PBEsol predicts that Cs2IrCl4Br2 in I4/mmm has a mean density of states in a window of roughly ±0.2 eV centred on EF of 0.809 states/eV per atom, a spin polarisation of the electronic states near the Fermi level of -70.19 %, a shear modulus (VRH average) of 5.98 GPa, a polycrystalline Young's modulus (Hill) of 15.33 GPa, a C11 of 22.27 GPa and a C12 of 6.17 GPa. optB86b-vdW gives ZrTe in P-6m2 a mean density of states in a window of roughly ±0.4 eV centred on EF of 0.282 states/eV per atom. Stillinger-Weber (force field) predicts that Cd4ZnSe3S2 in C2 has an aggregate shear-wave velocity VS of 2.559 km/s and an elastic-constant Debye temperature TD of 287.8 K. r2SCAN+SOC predicts that TiAs2-type HfSb2 (010) (film 3.7 angstroms in thickness) has a mean density of states in a window of roughly ±0.2 eV centred on EF of 0.707 states/eV per atom. As measured, undoped MgO3Ti (geikielite, R-3) has a band gap of 3.7 eV. B1WC predicts that a Fe-on-Ti substitution in ilmenite-type MgO3Ti (substitution level 1/8) (remark: doubtful) has a theoretical largest eigenvalue gap in the neighborhood of the Fermi level of 2.587 eV. PET-OMat-S (machine-learned potential) predicts that As3Y2Zr (110) in I4/mmm (film 5.6 angstroms in thickness) has a surface energy of 0.63 J/m2. PBEsol gives Sr substituting for Ba in BaC2 in C2/c (1 in 8) a substitution energy of -0.12 eV. vdW-DF2 gives an Au-on-Bi substitution in trirutile-type Bi2MgO6 (substitution level 1/8) a theoretical HOMO-LUMO energy gap ΔEHL of 0.041 eV. LDA predicts that a Cd-on-In substitution (next to 2 As and 2 N) in Al2As3In2N in Amm2 (Cd doping level: 12.5%) has a mean density of states in a window of roughly ±0.4 eV centred on EF of 0.260 states/eV per atom. HSE06 predicts that Ge4O3Se5 in P1 has a ΔEf of -0.72 eV atom⁻¹. r2SCAN+SOC predicts that an In-on-Y substitution in O6ScY3 in R-3 (substitution level 1/12) (remark: doubtful: it includes the strain energy of another functional's geometry) has a substitution energy of 5.48 eV. HSE06 predicts that orthorhombic NiO3Y perovskite (001) (film 7.7 angstroms in thickness) has an electron affinity (EA) of 5.72 eV.